Crystal	Symmetry	System	Theory	Remark	Result
AlPt	P2$_1$3	freestanding (100) thin film (t = 1.22 nm), 10 atomic layers, both faces Al/Pt-terminated and cut 0.92 Å above the next Al/Pt layer, with 4.2 Cl atoms/nm² adsorbed in an ordered layer on the top face, 300 K, current along the more conductive in-plane <100> axis	RPBE on rescaled r²SCAN geometries	not checked against measurements	G$_{ball}$/W 4.16 G₀/nm; Sharvin conductance per unit area 0.261 ×10¹⁵ S/m²; Sharvin conductance per unit area relative to the bulk value 1.13; conductivity relative to bulk at the same constant relaxation time 0.954; ballistic conductance normalized to the clean-film value in the same crystallographic direction 0.797
OsSi	Pm-3m	free-standing 3.09 nm thick (100) film, 21 atomic layers, both faces Si-terminated, 300 K, current along [010]	DFT (r2SCAN)	not checked against measurements; magnetic here, unlike the bulk, perhaps spuriously; functionals differ widely on its moments; another spin state competes	Sharvin conductance per width G$_{Sh}$/W at a Fermi-level offset of -0.2 eV 18.3 G₀/nm; Sharvin conductance per width G$_{Sh}$/W at a Fermi-level offset of -0.1 eV 18.3 G₀/nm; Sharvin conductance per width G$_{Sh}$/W at a Fermi-level offset of +0.1 eV 16.6 G₀/nm; Sharvin conductance per width G$_{Sh}$/W at a Fermi-level offset of +0.2 eV 16.5 G₀/nm
MoP	P$\bar{6}$m2	freestanding (10$\bar{1}$0) thin film (t = 0.84 nm), 6 atomic layers, unlike faces with the top one P-terminated, with 9.7 O atoms/nm² adsorbed in an ordered layer on the top face, 300 K, current along [0001]	PBEsol + non-self-consistent spin-orbit coupling on rescaled r²SCAN geometries	not checked against measurements	Sharvin conductance per width G$_{Sh}$/W at a Fermi-level offset of -0.2 eV 8.37 G₀/nm; Sharvin conductance per width G$_{Sh}$/W at a Fermi-level offset of -0.1 eV 6.37 G₀/nm; Sharvin conductance per width G$_{Sh}$/W at a Fermi-level offset of +0.1 eV 4.23 G₀/nm; Sharvin conductance per width G$_{Sh}$/W at a Fermi-level offset of +0.2 eV 4.18 G₀/nm
MoSi$_2$	I4/mmm	freestanding (110) thin film (t = 2.27 nm), 10 atomic layers, 300 K, current along [1-10]	RPBE on rescaled r²SCAN geometries	not checked against measurements	Sharvin conductance per width G$_{Sh}$/W at a Fermi-level offset of -0.2 eV 5.00 G₀/nm; Sharvin conductance per width G$_{Sh}$/W at a Fermi-level offset of -0.1 eV 4.68 G₀/nm; Sharvin conductance per width G$_{Sh}$/W at a Fermi-level offset of +0.1 eV 10.1 G₀/nm; Sharvin conductance per width G$_{Sh}$/W at a Fermi-level offset of +0.2 eV 9.86 G₀/nm
TaSi$_2$	P6$_2$22	freestanding (10$\bar{1}$1) thin film (t = 1.13 nm), 29 atomic layers, both faces Si-terminated and cut 0.67 Å above the next Si layer, 300 K, current along [1-210]	RPBE on rescaled r²SCAN geometries	not checked against measurements	G$_{ball}$/W 3.71 G₀/nm; Sharvin conductance per unit area 0.252 ×10¹⁵ S/m²; Sharvin conductance per unit area relative to the bulk value 0.683; conductivity relative to bulk at the same constant relaxation time 0.340
Al$_2$Au	Fm$\bar{3}$m	freestanding (110) thin film (t = 1.49 nm), 7 atomic layers, 300 K, current along [001]	PBEsol + non-self-consistent spin-orbit coupling on rescaled r²SCAN geometries	not checked against measurements	G$_{ball}$/W 9.68 G₀/nm; Sharvin conductance per unit area 0.505 ×10¹⁵ S/m²; Sharvin conductance per unit area relative to the bulk value 0.764; conductivity relative to bulk at the same constant relaxation time 0.467
TiSi$_2$	Fddd	freestanding (111) thin film (t = 0.87 nm), with a the shortest axis and c the longest, 14 atomic layers, both faces Si-terminated and cut 0.28 Å above the next Si layer, with 4.4 O atoms/nm² adsorbed in an ordered layer on the top face, 300 K, current along [1-10]	PBEsol on rescaled r²SCAN geometries	not checked against measurements; partly reconstructed from the ideal cut	G$_{ball}$/W 4.38 G₀/nm; Sharvin conductance per unit area 0.392 ×10¹⁵ S/m²; Sharvin conductance per unit area relative to the bulk value 0.628; conductivity relative to bulk at the same constant relaxation time 0.294
Al$_3$Pd$_2$	P$\bar{3}$m1	freestanding (0001) thin film (t = 1.03 nm), 10 atomic layers, both faces Al-terminated and cut 1.02 Å above the next Pd layer, 300 K, current along [1-100]	PBEsol + non-self-consistent spin-orbit coupling on rescaled r²SCAN geometries	not checked against measurements	Sharvin conductance per width G$_{Sh}$/W at a Fermi-level offset of -0.2 eV 7.98 G₀/nm; Sharvin conductance per width G$_{Sh}$/W at a Fermi-level offset of -0.1 eV 7.01 G₀/nm; Sharvin conductance per width G$_{Sh}$/W at a Fermi-level offset of +0.1 eV 7.01 G₀/nm; Sharvin conductance per width G$_{Sh}$/W at a Fermi-level offset of +0.2 eV 7.02 G₀/nm
Al$_3$Ru$_2$	I4/mmm	freestanding (101) thin film (t = 1.26 nm), 21 atomic layers, both faces Al-terminated and cut 0.58 Å above the next Al layer, 300 K, current along [010]	DFT (r2SCAN)	not checked against measurements	Sharvin conductance per width G$_{Sh}$/W at a Fermi-level offset of -0.2 eV 10.3 G₀/nm; Sharvin conductance per width G$_{Sh}$/W at a Fermi-level offset of -0.1 eV 8.65 G₀/nm; Sharvin conductance per width G$_{Sh}$/W at a Fermi-level offset of +0.1 eV 8.00 G₀/nm; Sharvin conductance per width G$_{Sh}$/W at a Fermi-level offset of +0.2 eV 6.88 G₀/nm
Ir	Fm$\bar{3}$m	freestanding (111) thin film (t = 3.11 nm), 14 atomic layers, with 7.8 N atoms/nm² adsorbed in an ordered layer on the top face, 300 K, current along [1-21]	RPBE on rescaled r²SCAN geometries	not checked against measurements	G$_{ball}$/W 59.9 G₀/nm; Sharvin conductance per unit area 1.48 ×10¹⁵ S/m²; Sharvin conductance per unit area relative to the bulk value 0.747; conductivity relative to bulk at the same constant relaxation time 0.574; ballistic conductance normalized to the clean-film value in the same crystallographic direction 0.890
Ti	P6$_3$/mmc	freestanding (10$\bar{1}$1) thin film (t = 2.9 nm), 26 atomic layers, both faces Ti-terminated and cut 0.37 Å above the next layer, 300 K, current along [1-210]	PBEsol on rescaled r²SCAN geometries	not checked against measurements; functionals differ widely on its moments	Sharvin conductance per width G$_{Sh}$/W at a Fermi-level offset of -0.2 eV 20.2 G₀/nm; Sharvin conductance per width G$_{Sh}$/W at a Fermi-level offset of -0.1 eV 19.8 G₀/nm; Sharvin conductance per width G$_{Sh}$/W at a Fermi-level offset of +0.1 eV 23.2 G₀/nm; Sharvin conductance per width G$_{Sh}$/W at a Fermi-level offset of +0.2 eV 28.7 G₀/nm
TaC	Fm$\bar{3}$m	freestanding (100) thin film (t = 0.67 nm), 3 atomic layers, 300 K, current along [001]	RPBE on rescaled r²SCAN geometries	not checked against measurements	G$_{ball}$/W 7.68 G₀/nm; Sharvin conductance per unit area 0.882 ×10¹⁵ S/m²; Sharvin conductance per unit area relative to the bulk value 0.950; conductivity relative to bulk at the same constant relaxation time 0.770